DFT results

Crystal	Symmetry	Theory	Calculated E_gap [eV]
Na2RaSn	Pmmn	hybrid DFT (HSE06)	0.0